DFT results

* Ru (P63/mmc), randomly placed Ge atoms on Ru sites, 12.0 per 100 lattice sites: r2SCAN on PBEsol geometries approximate percentage of the projected density of states at E$_F$ on Ru atoms 98 %, approximate percentage of the projected density of states at E$_F$ on Ge atoms 2 %
* Ru$_{65}$Nb$_{35}$ in the amorphous state, melt-quenched: r2SCAN on PBEsol geometries (remark: a learned potential made the glass) rough fraction of the site-projected N(E$_F$) on Ru sites 74 %, rough fraction of the site-projected N(E$_F$) on Nb sites 26 %